Computed values

With HISS, we obtain for a H-for-O substitution (site 1 of 4) in Zn2Si3O8 (C2/m) (1 of 24 replaced) a calculated widest gap near the Fermi level of 3.248 eV, a calculated gap between filled and empty levels of 2.289 eV, a net spin moment of the cell of 1 μB and a largest spin moment on one atom of 0.077 μB.
Calculations on NiAuSnSb (P3m1) with DFT (r2SCAN) yield a density of states within about 0.4 eV of the Fermi level of 0.420 states/eV per atom.
Calculations on Al5As2P2Sb (Imm2) with DFT (PBEsol) yield an energy of formation of -0.4 eV per atom.
With DFT (PBEsol), we obtain for the (010) surface of Ga3Al2PAs4 (Cm) (4.0 Å film) a calculated smallest direct gap of 1.745 eV.
Calculations on a (110) slab of Pt4Ni4Ga (I4/mmm) (slab thickness = 11.1 Å) with GAM yield a net moment of 0.4 μB per atom.
With r2SCAN+SOC, we obtain for the (110) surface of Ba3In2Ge4 (C2/m) (8.4 Å film) an ionization potential of 2.7 eV.
Calculations on Fe substituting for Si in high-pressure clinoenstatite (MgSiO3) (C2/c) (8.33% Fe) with hybrid DFT (HSE06) yield a lattice constant a of 9.459 Å, a lattice constant b of 8.845 Å, a lattice constant c of 5.041 Å, a mean distance from the doped site to its 4 nearest neighbours of 1.781 Å and a change in volume per atom of 0.931 %.
Calculations on a film with its surfaces parallel to the (110) planes of MnFeAl2 (approx. thickness 8 Å, V instead of the outermost Al) with DFT (PBEsol) (remark: doubtful) yield a density of states within about 0.2 eV of the Fermi level of 1.156 states/eV per atom, a spin polarisation near the Fermi level of -33.26 % and a largest spin moment on one atom of 2.685 μB.
With HSE12s, we obtain for a P-for-Se substitution (site 3 of 5) in NbW3Se5Te3 (P3m1) (1 of 15 replaced) a density of states within about 0.4 eV of the Fermi level of 0.316 states/eV per atom.
Calculations on a Ge-for-Si substitution (next to 1 Si and 3 Sn) in Sn3Si2 (Cm) (1 of 12 replaced) with DFT (PBEsol) yield a substitution energy of -0.2 eV.
With DFT (r2SCAN), we obtain for a neutral vacancy on the Sb sublattice (site 2 of 2) in BaSb (P-62m) (36 atoms/cell) a largest shift of a host atom of 0.593 Å.
With DFT (r2SCAN), we obtain for a film with its surfaces parallel to the (010) planes of BeZnTe2 (approximately 8 Å in thickness, {11-20}-oriented in the parent hexagonal frame, selenium in place of the outermost tellurium) an electron affinity of 3.0 eV.
With HISS, we obtain for a neutral vacancy on the Sr sublattice (site 1 of 3) in Sr3CaAg4 (P4/mmm) (32 atoms/cell) a density of states within about 0.4 eV of the Fermi level of 0.588 states/eV per atom.
Calculations on V2CrCo (P4/mmm) with r2SCAN+rVV10 (remark: doubtful) yield a density of states within about 0.4 eV of the Fermi level of 0.761 states/eV per atom, a spin polarisation near the Fermi level of 61.17 % and a largest spin moment on one atom of 1.261 μB.
With DFT (PBEsol), we obtain for a neutral Zr antisite on the Mg site in MgZrRhNi (F-43m) (32 atoms/cell) a density of states within about 0.4 eV of the Fermi level of 0.692 states/eV per atom.
With TASK, we obtain for a sheet of GaSBr (Pmn21) (3 layers) an electron affinity of 3.5 eV.
Calculations on a (100) slab of CsLiMgS2 (I-4m2) (slab thickness = 8.3 Å) with hybrid DFT (HSE06) yield a calculated smallest direct gap of 3.946 eV.
With r2SCAN+SOC, we obtain for As substituting for Si in V6RhSi (Pm-3) (1 in 4) a density of states within about 0.4 eV of the Fermi level of 1.071 states/eV per atom.
With DFT (r2SCAN), we obtain for a (010) slab of CoAsS (Pmn2_1) (slab thickness = 13.6 Å) a work function of 4.6 eV.
Calculations on TiRh6Al5 (Cmmm) with DFT (PBEsol) yield a lowest optical phonon at the zone centre (negative if imaginary) of 129.7 cm⁻¹.
With hybrid DFT (HSE06), we obtain for the (110) surface of ScAu2Zn (Fm-3m) (6.9 Å film) a density of states within about 0.2 eV of the Fermi level of 0.367 states/eV per atom.
With r2SCAN-L, we obtain for Ca2Ir4ZnSi3 (P-4m2) a density of states within about 0.4 eV of the Fermi level of 0.353 states/eV per atom.
With SevenNet-0 (machine-learned potential), we obtain for TiNiSi (P-62m) an elastic constant C44 of 82.93 GPa, a Poisson's ratio (Hill average) of 0.337, a longitudinal speed of sound in a polycrystal of 6.857 km/s, a transverse speed of sound in a polycrystal of 3.401 km/s and an elastic Debye temperature of 481.5 K.
With HSE12s, we obtain for Mn2CoS6 (C2/m) a calculated band gap of 0.0 eV.